Computed values

According to DFT-PBE, PtNi3 [P2/m] has a lattice constant a of 2.591 Å, a lattice constant b of 4.325 Å, a lattice constant c of 4.445 Å, a density of 12.38 g/cm³, a mean distance to the nearest neighbour of 2.501 Å and a β of the conventional cell of 91.95 °.

According to MACE-MPA-0 (machine-learned potential), a sheet of magnesium oxide (MgO) has a formation energy of -2.38 eV per atom.